First-principles data

Within r2SCAN+rVV10 on rescaled PBEsol geometries, the W solute atom at the (111) surface of iridium [Fm-3m, cubic] (W dopant occupying a surface Ir lattice site at the step foot, one dopant per 8.1 Å step length, non-reconstructed (332) vicinal slab, 12.5 Å terraces, close-packed B-step with a triangular microfacet) is found to have a magnetic moment of W of 0.0 μB.